Calculated properties

amorphous InGaZnO<sub>4</sub> with a low mass density of 5.24 g cm⁻³, O atom (neighbours Ga at 1.85 Å (which has 3 O), Zn at 2.02 Å (4 O), In at 2.03 Å (4 O); 3.4 Å from the defect) at an O vacancy (charge +1; the missing O was bonded to 2 In, 1 Ga and 1 Zn; nearest metals Ga at 1.8 Å, Zn at 2.3 Å, In at 2.4 Å, In at 3.1 Å and Ga at 3.7 Å) by HSE06 on r²SCAN geometries (remark: not checked against measurements; a learned potential made the glass; this form is never the stable one in HSE06) → ¹⁷O isotropic hfcc -68.0 MHz, oxygen-17 principal hyperfine parameter A of smallest magnitude -59.1 MHz, ¹⁷O hyperfine principal value (intermediate in magnitude) -60.3 MHz, principal ¹⁷O HFCC (largest in magnitude) -84.5 MHz
amorphous In-Zn mixed oxide with a molar In-to-Zn ratio of 1:1, O atom (neighbours Zn at 1.93 Å (which has 3 O), Zn at 1.97 Å (4 O), Zn at 1.97 Å (4 O), In at 2.30 Å (6 O); 3.16 Å from the defect) at an O vacancy (charge +1; the missing O was bonded to 2 In and 3 Zn; nearest metals Zn at 1.9 Å, In at 2.2 Å, Zn at 2.4 Å, Zn at 2.6 Å and In at 2.6 Å) by LAK on r²SCAN geometries (remark: not checked against measurements; a learned potential made the glass; it may ionize in a larger cell; this form is never the stable one in HSE06) → ¹⁷O isotropic hfcc -36.5 MHz, oxygen-17 principal hyperfine parameter A of smallest magnitude -27.7 MHz, ¹⁷O hyperfine principal value (intermediate in magnitude) -27.7 MHz, principal ¹⁷O HFCC (largest in magnitude) -54.2 MHz